rhombohedral As4 In5 Sb1 (#160), (11-20) surface, film 8.7 angstroms in thickness | PET-OMAD-S+D3(BJ) (machine-learned potential) | surface energy per unit area: 0.7 J/m^2
SnSi2 (Cm), C substituting for Sn (site 1 of 4), 8.33% C | r2SCAN | cell parameter a: 17.65 Å | cell parameter along the b axis: 4.046 Å | c: 8.105 Å | average distance from the impurity site to the 4 nearest atoms: 2.108 Å | relative variation of the volume per atom: -4.743 %
AlIn3S6 (R3), neutral S vacancy (site 1 of 2), 30-atom cell, from the pure elements | TPSS (remark: doubtful: it includes the strain energy of another functional's geometry) | defect formation enthalpy ΔH_f: 2.0 eV
rhombohedral As3 Mg6 P1 (#166) | PBEsol | conduction-band effective mass: 0.10 m0
hexagonal Sn2 W1 (#180), (0001) surface, film 12.5 angstroms in thickness | PBEsol | WF: 4.3 eV
AuInTe2 (P3m1), (11-20) surface, 4.5 Å film | PBEsol | surface energy per unit area: 0.2 J/m^2
cubic Mg4 O8 Si1 Sn1 (#216) | MACE-MPA-0+D3(BJ) (machine-learned potential) | atomic volume: 11 Å³/atom
monoclinic Al3 As4 Ga1 (#12), Se atom occupying an As lattice site (next to 3 Al and 3 Ga), 25% Se doping, -1.2% biaxial strain in the (11-20) plane | PBE | density of states N(E) averaged over approximately E_F ± 0.4 eV: 0.183 states/eV per atom
Pb2HfZrO6 (P4/mmm) | PBEsol | Hill shear modulus: 87.46 GPa | modulus of elasticity (Hill average): 225.0 GPa | C11: 286.5 GPa | C12: 148.4 GPa | C13: 92.23 GPa | C33: 342.7 GPa
Al2 Co1 Ni1, film with its surfaces parallel to the (110) planes, t ≈ 8 Å, outermost Al atoms replaced with In | PBEsol | mean distance to the closest neighbouring atom: 2.434 Å | height difference Δz between the highest and lowest atoms: 7.020 Å | nearest-neighbor distance between a substituted site and the rest of the film: 2.535 Å
orthorhombic ZnTiO3 (zinc metatitanate) (#33), (010) surface, film 5.1 angstroms in thickness | MACE-MPA-0 (machine-learned potential) | surface energy per unit area: 0.9 J/m^2
trigonal B1 In1 P1 Sb1 (#156) | PBEsol | atomic volume: 21 Å³/atom